Simulation summary

Task: estimate the r²SCAN+SOC result for the Sr2Pd(001) surface [Pnma] (9.6 Å thick).
Answer: work function φ 2.4 eV